Computed values

amorphous InGaZnO_x (In/Ga/Zn molar ratio 3/2/1), O atom (bonded to 2 In, 1 Ga and 1 Zn; 2.84 Å from the defect) at an O vacancy (charge 0; the missing O was bonded to 1 In, 1 Ga and 1 Zn; nearest metals In at 1.8 Å, Ga at 2.5 Å, Zn at 2.6 Å, Zn at 2.7 Å and In at 3.3 Å)
functional: r2SCAN
remark: not checked against measurements; a learned potential made the glass; it may ionize in a larger cell; with the core hole its sign may differ
initial-state O 1s binding-energy shift (relative to its element's mean in the defect-free film): 0.34 eV
initial-state O 1s binding-energy shift (relative to the same atom without the defect): 0.22 eV